Computed values

Mg-Ag-Ga compound MgAg3Ga7 (P3m1) / r2SCAN / principal component of the electric field gradient at the magnesium site: -0.84 ×10²¹ V/m² / quadrupole asymmetry parameter for magnesium: 0.00 / Mg NQCC (absolute value): 4.06 MHz / highest nuclear quadrupole resonance frequency of magnesium: 1.22 MHz / principal component of the electric field gradient at the silver site: -2.77 ×10²¹ V/m² / quadrupole asymmetry parameter for silver: 0.68